DFT results

NiAl$_{6}$(11$\bar{2}$0) surface (space group No. 148), 11.0 Å film by HSE06 (remark: doubtful: it includes the strain energy of another functional's geometry) => surface energy 0.98 J/m²
Zr2AgAl (space group I4/mmm), (100) surface, 6.4 Å film by mBEEF (remark: doubtful: it includes the strain energy of another functional's geometry) => surface energy 1.53 J/m²
Ta2Ni3Al (space group P63/mmc), (10-10) surface, 8.4 Å film by PBEsol => surface energy 2.88 J/m²
Sr$_{2}$SbBr(11$\bar{2}$0) surface (space group No. 166), 7.1 Å film by PET-MAD-S 1.6 (machine-learned potential) => surface energy 0.67 J/m²
LaVO$_{4}$(100) surface (space group No. 125), 11.5 Å film by PET-OMAD-S (machine-learned potential) => surface energy 0.20 J/m²
Li$_{2}$CN$_{2}$(100) surface (space group No. 139), 3.7 Å film by PBEsol => surface energy 0.37 J/m²
Ti$_{2}$Ni(101) surface (space group No. 139), 14.2 Å film by HSE06 (remark: doubtful: it includes the strain energy of another functional's geometry) => surface energy 2.43 J/m²
RhPt$_{8}$Al$_{2}$(001) surface (space group No. 12), 17.7 Å film by r2SCAN+SOC (remark: doubtful: it includes the strain energy of another functional's geometry) => surface energy 1.90 J/m²
BeCu2Br4 (space group I-42m), (100) surface, 11.2 Å film by PBEsol => surface energy 0.14 J/m²
La$_{3}$Pt$_{3}$P$_{2}$(010) surface (space group No. 63), 11.0 Å film by PBEsol => surface energy 1.06 J/m²
Sr2SnS3 (space group C2/c), (001) surface, 11.9 Å film by HSE06 (remark: doubtful: it includes the strain energy of another functional's geometry) => surface energy 0.40 J/m²
MgTiN$_{2}$(10$\bar{1}$0) surface (space group No. 166), 6.1 Å film by PET-OMat-S (machine-learned potential) => surface energy 3.30 J/m²